IGZO (InGaZnO4) [P2/m], W dopant on a Ga site (WGa), Ga and Zn ordered in rows, charge +3, atom: Ga with 4 O at 1.83 to 1.93 Å, 3.3 Å from the defect by r2SCAN ΔSCF (remark: such values missed their lab check, which had only other elements) => Ga 2p XPS chemical shift relative to the defect-free host 1.27 eV, Ga 2p BE shift due to initial-state effects, relative to the perfect lattice 1.31 eV, final-state contribution to the Ga 2p core-level shift relative to the perfect crystal -0.04 eV
a-InGaO (In:Ga = 1:1), nearest metal to an H on metal at an O vacancy holding two H (charge 0) by LAK ΔSCF on r2SCAN geometries (remark: not checked against measurements; a learned potential made the glass; some sites include a lasting rearrangement of the glass) => Ga 2p BE shift vs. the defect-free film's Ga mean (average of 6 Ga sites) -0.11 eV, lowest shift in Ga 2p core-electron binding energy (ΔCEBE) among 6 gallium sites, measured from the gallium mean in the defect-free film -0.41 eV, Ga 2p chemical shift with respect to the average Ga 2p binding energy in the defect-free film, highest of 6 sites where that atom is gallium 0.12 eV, 1σ of the Ga 2p CLS (N = 6 sites with Ga as that atom) 0.21 eV